Calculated properties

tin niobium oxide Sn$_{2}$Nb$_{2}$O$_{7}$ (C2/m, #12) / r2SCAN meta-GGA / calculated least direct gap 2.13 eV
lanthanum zirconium nitride LaZr$_{4}$N$_{5}$ (I4/m, #87) / r2SCAN meta-GGA / resistivity at 300 K of a square wire 8 nm wide in r2SCAN, with any correction for spin-orbit coupling 34.6 μΩ cm / Drude lifetime of the electrons at 300 K 4.45 fs / phonon-limited resistivity at 77 K by Ziman's formula in r2SCAN, with any correction for spin-orbit coupling 2.80 μΩ cm / plasma energy in r2SCAN 6.55 eV / rise of the phonon-limited resistivity with temperature at 300 K in r2SCAN, with any correction for spin-orbit coupling 0.408 % per K / ratio of the highest to the lowest resistivity by direction in r2SCAN, with any correction for spin-orbit coupling 1.03
lead telluride Pb$_{3}$Te$_{4}$ (R$\bar{3}$m, #166), (11$\bar{2}$3) facet / r²SCAN+rVV10 / work function 4.69 eV
silver magnesium gallium telluride AgMgGaTe$_{3}$ (Cm, #8) / HSE06 hybrid DFT / volume 31.9 Å³ per atom
intermetallic NdMgGa (P$\bar{6}$2m, #189) / r2SCAN meta-GGA / density 5.45 g/cm³ / energy above competing phases -60 meV/atom / states at Fermi level 0.11 per eV per atom
AlGeO$_{3}$ (P$\bar{3}$1m, #162), temperature: 300, mass of: Ge, mass: 27.0 / Boltzmann equation in r²SCAN, with Ge's mass set to 27 / mean lattice thermal conductivity at 300 K by the Boltzmann equation in r2SCAN, with one element's mass changed 54.79 W/(m K) / lattice thermal conductivity in its best direction at 300 K by the Boltzmann equation in r2SCAN, with one element's mass changed 64.62 W/(m K) / lattice thermal conductivity in its worst direction at 300 K by the Boltzmann equation in r2SCAN, with one element's mass changed 35.13 W/(m K) / ratio of the best direction's lattice thermal conductivity to the worst's at 300 K by the Boltzmann equation in r2SCAN, with one element's mass changed 1.84 / mean lattice thermal conductivity with one isotope of each element at 300 K by the Boltzmann equation in r2SCAN, with one element's mass changed 55.47 W/(m K) / mean width of the phonons, as a share of their frequency, at 300 K by the Boltzmann equation in r2SCAN, with one element's mass changed 0.52 %
Cr3Se8 (R-3) / r2SCAN meta-GGA / energy of formation -0.54 eV per atom
erbium zirconium manganese silicide ErZrMn$_{4}$Si$_{4}$ (P4/mmm, #123) / r2SCAN meta-GGA / shear modulus 93 GPa / Young's modulus 230 GPa
hafnium tin oxide HfSnO$_{4}$ (P2/c, #13), temperature: 300 / Boltzmann equation in r²SCAN / mean lattice thermal conductivity at 300 K by the Boltzmann equation in r2SCAN 15.83 W/(m K) / lattice thermal conductivity in its worst direction at 300 K by the Boltzmann equation in r2SCAN 12.78 W/(m K) / ratio of the best direction's lattice thermal conductivity to the worst's at 300 K by the Boltzmann equation in r2SCAN 1.42 / mean width of the phonons, as a share of their frequency, in r2SCAN at 300 K 1.1 % / share of the lattice thermal conductivity that is tunnelling between modes in r2SCAN at 300 K 1.94 %
RhNbO4 (C2/m) / r2SCAN meta-GGA / lattice thermal conductivity in its best direction at 300 K by the Boltzmann equation in r2SCAN 27.63 W/(m K)
(111) intermetallic Ti$_{6}$InBi surface (Pm$\bar{3}$, #200) / r2SCAN meta-GGA / work function 3.70 eV
MgSb2O4 (P42/mbc) / r²SCAN's bands fitted to HSE06's (with spin-orbit coupling) / band gap of the bands used, in HSE06 with spin-orbit coupling 3.40 eV